formula & symmetry & system & theory & remark & result \\
\hline
Ge2TeI2 & R-3m & - & rev-vdW-DF2 & - & calculated minimum direct energy gap 1.22 eV \\
(110) BaSrAlTaO$_6$ surface & F$\bar{4}$3m, #216 & - & r2SCAN meta-GGA & - & γ$_{surf}$ 1.4 J m-2 \\
TlYSe$_2$ & R$\bar{3}$m, #166 & - & HSE06+D3 & - & heat of formation -1.6 eV atom⁻¹ \\
(010) Ba$_2$CaAs$_4$ surface & Fdd2, #43 & - & r2SCAN meta-GGA & on (010), N next to Ba and Ca, H to As and Ca & r2SCAN activation energy for NH$_3$ dissociation from the gas phase 0.16 eV; DFT-r2SCAN reaction barrier for NH$_3$ dissociation from the adsorbed molecular precursor 0.87 eV; NH$_3$ dissociation TS energy (r2SCAN) 0.16 eV \\
CsSc$_3$Th$_2$S$_6$ & P$\bar{3}$m1, #164 & - & r2SCAN meta-GGA & - & V/N 22 Å3/atom \\
LaAcGaN$_3$ & C2/c, #15 & - & HSE06 hybrid DFT & - & calculated E$_g$ 2.7 eV \\
RbKNb$_2$Te$_4$ & P$\bar{3}$m1, #164 & - & r²SCAN+rVV10 & - & G 31 GPa; Young's modulus (Y) 78 GPa \\
Hf$_8$Cd$_8$O & Pmm2, #25 & without spin polarization & r2SCAN meta-GGA & - & V/N 21 Å3/atom \\